DFT results

Within r2SCAN+rVV10, a neutral Mo-on-W antisite (Mo_W) in hexagonal WMo2Te6 in P-6m2, hexagonal (36-atom supercell) is found to have an average displacement of first-nearest-neighbor atoms away from the defect site of -0.001 Å and a maximum displacement of a host atom from its unrelaxed position of 0.007 Å.